First-principles data

an orthorhombic SnAu2SrSe4(010) slab [I222, orthorhombic] (d_slab = 11.8 Å) was studied in PET-MAD-S 1.6 (machine-learned potential), where its surface energy equals 0.3 J/m².
Within N12, HfTi4NbN6 [P4mm] is found to have a density of states within about 0.4 eV of the Fermi level of 0.435 states/eV per atom.
Sulfur replacing oxygen (4-fold site) in cubic manganese pyroantimonate [Fd-3m, cubic] (1/28 substitution) was studied in PBEsol (remark: not the ground state), where its substitution energy equals 0.9 eV.
Within PBEsol, monoclinic Nb2Ta8C7S [Cc, monoclinic] (widely separated impurity pair) is found to have a density of states within about 0.4 eV of the Fermi level of 0.360 states/eV per atom and an interaction energy of the pair (negative for attraction) of -0.334 eV.
Zinc replacing manganese in tetragonal Pd9Mn2Y [P4/mmm, tetragonal] (1/4 substitution) was studied in r²SCAN (remark: not the ground state), where its lattice constant a equals 3.995 Å, its lattice constant c equals 11.73 Å, its mean distance from the doped site to its 12 nearest neighbours equals 2.760 Å and its change in volume per atom equals -0.288 %.
ζ′-SnAu5 was studied in MACE-MPA-0 (machine-learned potential), where its formation energy equals 0.0 eV per atom. When it is measured, the formation enthalpy is -34.8 kJ/mol (ζ′, hcp).
Within HSE06, neutral titanium on the aluminum site (site 4 of 6) in orthorhombic Al6Pt2TaTi3 [Imm2, orthorhombic] (pure-element reservoirs, 24-atom supercell) (remark: doubtful: it includes the strain energy of another functional's geometry) is found to have a formation energy of 1.0 eV.
a monoclinic V2GeO6(100) slab [C2/m, monoclinic] (d_slab = 6.9 Å) was studied in PBEsol, where its work function equals 5.6 eV.
Within Hartree-Fock, a neutral tin vacancy in cubic SnCd4GeO8 [F-43m, cubic] (simulation box of 56 atoms) is found to have a calculated gap between filled and empty levels of 10.76 eV.
a monoclinic CdMgSSe(010) slab [Cm, monoclinic] (d_slab = 8.3 Å) was studied in PET-OMAD-S (machine-learned potential), where its surface energy equals 0.4 J/m².
Within r2SCAN+D3(BJ)-ATM, neutral gallium on the indium site (site 1 of 2) in monoclinic Ga2In3Sc3N8 [C2/m, monoclinic] (pure-element reservoirs, 48-atom supercell) is found to have a formation energy of -0.5 eV.
cubic GaInAgLa [F-43m, cubic] was studied in MACE-MPA-0 (machine-learned potential), where its bulk modulus equals 57 GPa.